First-principles data

When Ag2PbGeSe4 in I-4 is calculated with PBE, the atomic volume is 29.7 Å^3/atom.
We ran PET-MAD-S 1.6 (machine-learned potential) on trigonal AlIn2Sb3 in P3m1 and found that its atomic volume is 33.1 Å^3/atom.